Ti₄Mn₁₆AlGa₃ (P-43m, #215) by PET-OMat-S (machine-learned potential) -> formation energy -0.21 eV/atom